First-principles data

a-InGaZnO₄ model prepared by cooling at 270 K/ps, O atom (bonded to 1 In and 3 Zn at 1.94 to 2.16 Å), defect-free quenched configuration #8
functional: HSE06 on r²SCAN geometries
remark: such values missed their lab check; a learned potential made the glass
quadrupole coupling C_Q of ¹⁷O: 3.41 MHz